Compound & System & Theory & Remark & Formation energy of the defect in charge state 0 relative to the same site passivated by hydrogen [eV] & Formation energy of the defect in charge state -1 relative to the same site passivated by hydrogen [eV] \\
\hline
Si dangling bond back-bonded to three O atoms near the Si(110)/SiO$_{2}$ interface, model 2 & 3.5 Å into the amorphous SiO$_{2}$ from interface 1, E$_{F}$ at the VBM of Si, vs. H$_{2}$ molecules & HISS & one site in one model; not checked against measurements & 1.93 & 4.31 \\